compound & symmetry & case & functional & remark & ΔE_sub [eV] \\
\hline
Zr2IBr5 & Amm2, orthorhombic & S_I, sublattice concentration 1/4 & HSE06+D3(BJ) & - & -0.23 \\
In4Ga2PAs5 & Pmm2, orthorhombic & Si_As (site 3 of 5), sublattice concentration 1/10 & PBEsol & - & 1.36 \\
chalcopyrite MgGeAs2 & - & Zn_Mg, sublattice concentration 1/8 & HSE06 & - & 0.58 \\
Li2HgBr4 & P-42m, tetragonal & Ga_Hg, sublattice concentration 1/4 & r²SCAN & - & 0.05 \\
LiNbO3-type LiUO3 & - & Pb_Li, sublattice concentration 1/8 & r²SCAN & doubtful: it includes the strain energy of another functional's geometry & 4.37 \\
Sr5Mg4Zn & P4/mmm, tetragonal & Hg_Zn, sublattice concentration 1/4 & r²SCAN & - & -0.88 \\
montroydite (HgO) & - & Fe_Hg, sublattice concentration 1/16 & r²SCAN+rVV10 & doubtful & -1.30 \\
ZrAu & P4/mmm, tetragonal & Li_Au, sublattice concentration 1/16 & r²SCAN & - & 1.15 \\